Computed values

DFT-HSE06 predicts that KCdPO4 (space group Cmcm) has a calculated min. direct gap of 4.76 eV and a calculated electronic band gap Eg with SOC included of 4.37 eV.
DFT-HSE06 predicts that C8H9NS (space group P2_1/c) has a calculated min. direct gap of 4.09 eV and a calculated electronic band gap Eg with SOC included of 4.07 eV.
DFT-HSE06 predicts that FrNaPo (space group P4/nmm) has a calculated min. direct gap of 1.86 eV, a calculated electronic band gap Eg with SOC included of 0.97 eV and a calculated smallest direct gap including spin–orbit coupling (SOC) of 1.12 eV.
DFT-HSE06 gives CoNbTe2 (space group P3m1) a calculated min. direct gap of 1.26 eV, a calculated electronic band gap Eg with SOC included of 0.76 eV and a calculated smallest direct gap including spin–orbit coupling (SOC) of 1.18 eV.